Formula	Space group	Method	Enthalpy of formation [eV atom⁻¹]
Ti3Ga intermetallic	Pmmn, #59	DFT-HSE06	-0.34
Pb3SnTi2O9	P4mm	mBEEF	-2.18